Simulation summary

## amorphous InGaZnO_x (In/Ga/Zn molar ratio 4/1/1), O atom (bonded to 2 In and 2 Ga; 2.57 Å from the defect) at an O vacancy holding one H (charge +1; as H on metal; the missing O was bonded to 3 In; nearest metals In at 2.1 Å, In at 2.3 Å, In at 2.5 Å, In at 3.1 Å and In at 3.2 Å)
HSE06 on r2SCAN geometries results
remark: such values missed their lab check; a learned potential made the glass
NQCC C_Q for ¹⁷O: -3.45 MHz

## Ga₂O₃ with an amorphous structure, O atom (bonded to 3 Ga at 1.86 to 1.87 Å), pristine structure from quench run 5
r2SCAN results
remark: such values missed their lab check; a learned potential made the glass
NQCC C_Q for ¹⁷O: 5.64 MHz
quadrupolar asymmetry parameter ηQ: 0.44

## amorphous Ga-Zn-O with Ga:Zn = 5:1, O atom (bonded to 2 Ga and 1 Zn at 1.82 to 2.04 Å), pristine structure from quench run 7
HSE06 on r2SCAN geometries results
remark: such values missed their lab check; a learned potential made the glass
NQCC C_Q for ¹⁷O: 6.16 MHz

## In₂O₃ with an amorphous structure, O atom (bonded to 4 In; 3.66 Å from the defect) at two interstitial H from a split H2 (charge 0; as one H on metal and a hydroxyl; the metals nearest to either H are In at 1.7 Å, In at 2.7 Å, In at 2.8 Å, In at 2.9 Å and In at 3.2 Å)
LAK on r2SCAN geometries results
remark: such values missed their lab check; a learned potential made the glass; includes a lasting rearrangement of the glass
NQCC C_Q for ¹⁷O: 1.92 MHz

## amorphous Ga-Zn oxide (Ga:Zn = 2:1), O atom (bonded to 2 Ga and 1 Zn at 1.82 to 1.94 Å) (the higher in coupling of 2 such), defect-free, quenched sample 3
r2SCAN results
remark: such values missed their lab check; a learned potential made the glass
NQCC C_Q for ¹⁷O: 5.80 MHz
quadrupolar asymmetry parameter ηQ: 0.34

## amorphous Ga-Zn oxide (Ga:Zn = 1:2), O atom (bonded to 4 Zn; 2.73 Å from the defect) at an O vacancy holding two H (charge 0; as two H on metals; the missing O was bonded to 1 Ga and 3 Zn; nearest metals Ga at 1.8 Å, Zn at 2.1 Å, Zn at 2.2 Å, Zn at 3.1 Å and Zn at 3.2 Å)
HSE06 on r2SCAN geometries results
remark: such values missed their lab check; a learned potential made the glass; includes a lasting rearrangement of the glass
NQCC C_Q for ¹⁷O: -2.52 MHz

## amorphous Ga-Zn-O with Ga:Zn = 1:1, O atom (bonded to 1 Ga and 2 Zn; 3.15 Å from the defect) at an O vacancy (charge 0; the missing O was bonded to 3 Ga; nearest metals Ga at 1.6 Å, Ga at 1.7 Å, Ga at 2.4 Å, Zn at 3.0 Å and Zn at 3.4 Å)
HSE06 on r2SCAN geometries results
remark: such values missed their lab check; a learned potential made the glass
NQCC C_Q for ¹⁷O: 5.07 MHz

## amorphous In-Ga-O with In:Ga = 2:1, O atom (bonded to 2 In and 1 Ga; 1.83 Å from the defect) at interstitial H (charge +1; as a hydroxyl; nearest metals In at 2.5 Å, In at 2.6 Å, Ga at 2.6 Å, In at 3.0 Å and In at 3.3 Å)
HSE06 on r2SCAN geometries results
remark: such values missed their lab check; a learned potential made the glass
NQCC C_Q for ¹⁷O: -3.31 MHz

## amorphous In-Ga-Zn oxide (In:Ga:Zn = 1:3:6), O atom (bonded to 1 In and 3 Zn at 1.94 to 2.12 Å), defect-free, quenched sample 5
r2SCAN results
remark: such values missed their lab check; a learned potential made the glass
NQCC C_Q for ¹⁷O: -1.81 MHz
quadrupolar asymmetry parameter ηQ: 0.23

## amorphous InGaZnO_x (In/Ga/Zn molar ratio 2/1/3), O atom (bonded to 2 In and 1 Ga at 1.89 to 2.30 Å), pristine structure from quench run 3
r2SCAN results
remark: such values missed their lab check; a learned potential made the glass
NQCC C_Q for ¹⁷O: 4.99 MHz
quadrupolar asymmetry parameter ηQ: 0.05

## amorphous In-Zn-O with In:Zn = 1:2, O atom (bonded to 2 In and 2 Zn at 1.99 to 2.21 Å), pristine structure from quench run 5
HSE06 on r2SCAN geometries results
remark: such values missed their lab check; a learned potential made the glass
NQCC C_Q for ¹⁷O: 2.94 MHz

## amorphous In-Ga-O with In:Ga = 3:1, O atom (bonded to 2 In and 1 Ga; 3.58 Å from the defect) at an O vacancy holding one H (charge +1; as H on metal; the missing O was bonded to 4 In; nearest metals In at 1.9 Å, In at 2.3 Å, In at 2.6 Å, In at 2.8 Å and In at 3.3 Å)
LAK on r2SCAN geometries results
remark: such values missed their lab check; a learned potential made the glass
NQCC C_Q for ¹⁷O: 5.14 MHz

## amorphous In-Ga-O with In:Ga = 1:1, O atom (bonded to 3 In and 1 Ga at 1.85 to 2.51 Å), pristine structure from quench run 6
r2SCAN results
remark: such values missed their lab check; a learned potential made the glass
NQCC C_Q for ¹⁷O: -3.84 MHz
quadrupolar asymmetry parameter ηQ: 0.50

## amorphous InGaZnO_x (In/Ga/Zn molar ratio 2/3/1), O atom (bonded to 1 In and 2 Ga at 1.85 to 2.14 Å), pristine structure from quench run 5
HSE06 on r2SCAN geometries results
remark: such values missed their lab check; a learned potential made the glass
NQCC C_Q for ¹⁷O: 4.49 MHz

## amorphous InGaZnO_x (In/Ga/Zn molar ratio 1/4/1), O atom (bonded to 1 In and 3 Ga; 2.94 Å from the defect) at an O vacancy (charge 0; the missing O was bonded to 1 In and 2 Ga; nearest metals Ga at 1.8 Å, In at 1.8 Å, Ga at 2.6 Å, Ga at 3.3 Å and Ga at 3.3 Å)
LAK on r2SCAN geometries results
remark: such values missed their lab check; a learned potential made the glass
NQCC C_Q for ¹⁷O: 3.43 MHz

## amorphous In-Ga-O with In:Ga = 1:5, O atom (bonded to 3 Ga at 1.81 to 1.99 Å), pristine structure from quench run 4
HSE06 on r2SCAN geometries results
remark: such values missed their lab check; a learned potential made the glass; the sign means little, as η is near 1
NQCC C_Q for ¹⁷O: 5.71 MHz

## amorphous InGaZnO_x (In/Ga/Zn molar ratio 3/1/1), O atom (bonded to 2 In and 2 Ga at 1.95 to 2.47 Å), pristine structure from quench run 6
HSE06 on r2SCAN geometries results
remark: such values missed their lab check; a learned potential made the glass
NQCC C_Q for ¹⁷O: 1.35 MHz

## amorphous In-Zn-O with In:Zn = 5:1, O atom (bonded to 2 In and 1 Zn at 1.89 to 2.09 Å), pristine structure from quench run 5
r2SCAN results
remark: such values missed their lab check; a learned potential made the glass
NQCC C_Q for ¹⁷O: 5.37 MHz
quadrupolar asymmetry parameter ηQ: 0.50

## amorphous InGaZnO_x (In/Ga/Zn molar ratio 1/1/2), O atom (bonded to 1 In and 3 Zn at 1.96 to 2.28 Å), pristine structure from quench run 7
HSE06 on r2SCAN geometries results
remark: such values missed their lab check; a learned potential made the glass
NQCC C_Q for ¹⁷O: 2.61 MHz

## amorphous InGaZnO_x (In/Ga/Zn molar ratio 3/2/1), O atom (bonded to 4 In; 2.98 Å from the defect) at an O vacancy holding two H (charge +2; as one H on metal and a hydroxyl; the missing O was bonded to 3 In and 1 Ga; nearest metals In at 2.1 Å, In at 2.2 Å, Ga at 2.4 Å, In at 2.4 Å and Ga at 3.7 Å)
r2SCAN results
remark: such values missed their lab check; a learned potential made the glass
NQCC C_Q for ¹⁷O: -1.70 MHz
quadrupolar asymmetry parameter ηQ: 0.47

## amorphous In-Zn-O with In:Zn = 2:1, O atom (bonded to 3 In; to 3 In and 1 Zn without the defect; 3.74 Å from the defect) at interstitial H (charge -1; as H on metal; nearest metals Zn at 1.6 Å, Zn at 1.7 Å, In at 2.9 Å, In at 3.3 Å and Zn at 3.6 Å)
r2SCAN results
remark: such values missed their lab check; a learned potential made the glass; usually not the lowest form at this charge; includes a lasting rearrangement of the glass
NQCC C_Q for ¹⁷O: 5.27 MHz
quadrupolar asymmetry parameter ηQ: 0.39

## InGaZnO₄ (amorphous, low density, 5.24 g/cm³), O atom (bonded to 2 Ga and 1 Zn; 2.97 Å from the defect) at an O vacancy holding one H (charge -1; as H on metal; the missing O was bonded to 2 In and 1 Zn; nearest metals In at 1.5 Å, In at 1.8 Å, Zn at 2.1 Å, Ga at 3.3 Å and Zn at 3.5 Å)
LAK on r2SCAN geometries results
remark: such values missed their lab check; a learned potential made the glass; it may ionize in a larger cell; metals trap two of the electrons, and in HSE06 such forms are almost never as stable as charge +1; the sign means little, as η is near 1
NQCC C_Q for ¹⁷O: -3.20 MHz

## amorphous In-Ga-O with In:Ga = 1:2, O atom (bonded to 3 In and 1 Ga; 3.09 Å from the defect) at an O vacancy with two H 3.5 and 4.1 Å away (charge 0; as two H on metals; the missing O was bonded to 1 In and 2 Ga; the metals nearest to the vacant site are Ga at 2.0 Å, In at 2.0 Å, Ga at 2.3 Å, In at 3.0 Å and In at 3.5 Å)
r2SCAN results
remark: such values missed their lab check; a learned potential made the glass
NQCC C_Q for ¹⁷O: 3.24 MHz
quadrupolar asymmetry parameter ηQ: 0.33

## amorphous In-Ga-Zn oxide (In:Ga:Zn = 5:1:6), O atom (bonded to 4 Zn; 3.54 Å from the defect) at an O vacancy (charge +2; the missing O was bonded to 1 In and 2 Zn; nearest metals In at 2.2 Å, Zn at 2.7 Å, Zn at 2.8 Å, Zn at 2.8 Å and Zn at 3.0 Å)
HSE06 on r2SCAN geometries results
remark: such values missed their lab check; a learned potential made the glass; includes a lasting rearrangement of the glass
NQCC C_Q for ¹⁷O: -1.76 MHz